DFT results

CuPt-ordered GaAlAs2 (space group #160) / HSE / calculated direct gap Eg,dir: 1.329 eV
Ba1 O3 Pb2 (space group #15) / GGA-PBEsol / electron effective mass: 0.71 m_0